1. Mo at an Zr site in a-Ni50Zr50, mean over sites: RPBE on r2SCAN geometries (remark: not checked against measurements; a learned potential made the glass; only 1 site gave a value; sites were chosen for an easy hop of the host's atom) attractive interaction energy with a neighbouring Zr vacancy (negative if repulsive) -0.09 eV, vacancy-mediated migration barrier into an adjacent Zr vacancy 0.96 eV